Within PET-OMAD-S (machine-learned potential), Cu4In3GaO8 (P2/m) (+3% uniaxial strain along [100]) is found to have an elastic strain energy of 4.894 meV/atom and an applied uniaxial stress (σ > 0 for tension) of 4.013 GPa.
Within r²SCAN, Sc4InN5 (No. 71) (under biaxial strain of +3% in the (001) plane) is found to have a volume per atom of 12.3 Å^3/atom.
Within PBE0@PBE, a sheet of InGa5Te6 (+2.4% biaxial strain in its plane) is found to have an electron affinity of 3.26 eV.
Within LDA, AlB5P6 (No. 38) is found to have a D(E) averaged from about 0.4 eV below to about 0.4 eV above E_F of 0.066 states/eV per atom.
Within PBEsol, CoNiAu2Sn4 (P2/m) (+3% biaxial strain in the (100) plane) is found to have a D(E) averaged from about 0.2 eV below to about 0.2 eV above E_F of 0.516 states/eV per atom, an elastic strain energy of 19.50 meV/atom and a mean in-plane stress (negative in compression) of 5.376 GPa.
NiCoO2 (R-3m) was studied in LDA, where its calculated E_gap equals 0.00 eV.
Within LDA, CoBiTe (No. 10) (+2.4% strain applied along the [100] axis) is found to have a D(E) averaged from about 0.2 eV below to about 0.2 eV above E_F of 0.582 states/eV per atom.
rhombohedral BiAlO3 was studied in MACE-MPA-0 (machine-learned potential), where its volume per atom equals 11.6 Å^3/atom.
rocksalt NaBr was studied in PBEsol, where its total (electronic + ionic) dielectric constant equals 6.5. Experiment gives NaBr (Fm-3m) a static permittivity of 6.
Within LDA, Ga2AlSb3 (Imm2) (at 3 GPa) is found to have a calculated E_gap of 0.43 eV.
Within WC, PdFe2 (No. 71) is found to have a D(E) averaged from about 0.2 eV below to about 0.2 eV above E_F of 0.916 states/eV per atom, an average electron speed at the Fermi level of 3.273 10⁵ m/s, a spin polarization near the Fermi level of -67.05 % and a largest local magnetic moment (spin contribution) of 2.752 Bohr magnetons.
Within PBE, ScFe3Pt3P4 (No. 38) (FM state) is found to have a net magnetic moment μ of 0.17 μ_B/atom.